According to LDA, Cs3KAg2Sb2 (No. 6) has a formation energy of -0.41 eV per atom. According to LDA, Ca3Nb2O8 (No. 166) (remark: doubtful: it includes the strain energy of another functional's geometry) has a formation energy of -3.26 eV per atom. At the GGA-PBEsol level, CsAg2AuS2 (No. 15) shows a formation energy of -0.45 eV per atom. At the r²SCAN level, MgInSnPb (No. 99) shows a formation energy of -0.01 eV per atom. At the GGA-PBEsol level, Sn5Ge6C (No. 6) shows a formation energy of 0.31 eV per atom. According to MS0, Al3NiPt (No. 156) has a formation energy of -0.88 eV per atom. According to GGA-PBEsol, PtCoAl (No. 189) has a formation energy of -0.40 eV per atom. According to HSE, UAsTe (I4/mmm) (remark: doubtful) has a formation energy of -1.21 eV per atom. At the GGA-PBEsol level, Ti3Fe3CN5 (P3m1) shows a formation energy of -0.83 eV per atom. According to GGA-PBEsol, Ba7Bi3S2 (No. 139) has a formation energy of -1.22 eV per atom. At the MACE-MPA-0 (machine-learned potential) level, Ta3Co4Al (No. 123) shows a formation energy of -0.30 eV per atom. At the r²SCAN level, YAl2Ga6 (No. 191) shows a formation energy of -0.07 eV per atom. According to optB88-vdW, TaSn4S6Se4 (P3m1) has a formation energy of -0.49 eV per atom. At the r2SCAN+rVV10 level, Cr3RuAl4 (P4/mmm) shows a formation energy of -0.30 eV per atom. At the SevenNet-l3i5+D3(BJ) (machine-learned potential) level, CaZnAs (No. 12) shows a formation energy of -0.79 eV per atom. According to GAM, Mg2HfZrRh2Ga2 (No. 115) has a formation energy of -0.48 eV per atom.